Compound & Symmetry & System & Theory & Result \\
\hline
monoclinic Al$_{4}$PAs$_{3}$ & Cm, monoclinic & -2.25% (001) biaxial strain & PBE0@PBE & calculated band-gap energy 2.82 eV \\
cubic perovskite AlBiO$_{3}$ & - & - & PET-OMat-S (machine-learned potential) & average volume per atom 10.9 Å³/atom \\